DFT results

CH2 adsorbed on the α-cristobalite SiO2 (101) surface with 2.4 OSiMe3 nm⁻² and 2.4 OH nm⁻², coverage 0.61 per nm², reacted: C2H5 (with CH3 from the surface, on Si) / RPBE-D3//r2SCAN+rVV10 (remark: not checked against measurements; one of several forms of this termination; other products may be lower) / energy of reactive adsorption from the gas phase, negative for exothermic adsorption: -4.27 eV
O3 adsorbed on bare RuO2(110), coverage 0.85 per nm², reacted: split into O2 (on Ru) and O (on Ru), 1 O-O bond opened / rev-vdW-DF2 (remark: the same calculation in r2SCAN+rVV10 missed its lab check; other products may be lower) / energy of reactive adsorption from the gas phase, negative for exothermic adsorption: -3.81 eV
WCl6 adsorbate on a bare m-HfO2(-111) slab, coverage 0.76 per nm², reacted: split into WCl5 (on Hf and O) and Cl (on Hf), 1 W-Cl bond opened / RPBE-D3//r2SCAN+rVV10 (remark: not checked against measurements; other products may be lower) / energy of reactive adsorption from the gas phase, negative for exothermic adsorption: -2.88 eV
B2H6* on rutile TiO2(110) fluorinated with 5.2 on-top and 5.2 bridging F per nm², coverage 0.87 per nm², reacted: split into B2H5F (with F from the surface, unbound) and HF (with F from the surface, unbound), 1 B-H bond opened / r2SCAN+rVV10 (remark: not checked against measurements; electrons probably enter the slab's conduction band, so it's sensitive to the cell and method; depends on the slab's thickness; the surface is metastable, as it has a lower form; other products may be lower) / energy of reactive adsorption from the gas phase, negative for exothermic adsorption: -1.05 eV
acetylacetone (enol) adsorbed on bare rutile GeO2(110), coverage 0.93 per nm², reacted: split into C5H7O2 (on Ge) and H (on O), 1 O-H bond opened / ωB97M-V//r2SCAN+rVV10 (remark: depends on the slab's thickness; other products may be lower) / energy of reactive adsorption from the gas phase, negative for exothermic adsorption: -2.83 eV
NF3/β-Si3N4(0001) (clean surface), coverage 0.67 per nm², reacted: split into N (on N) and 3 × F (on Si), 3 F-N bonds opened / r2SCAN+rVV10 (remark: not checked against measurements; the surface is metastable, as it has a lower form; other products may be lower) / energy of reactive adsorption from the gas phase, negative for exothermic adsorption: -13.16 eV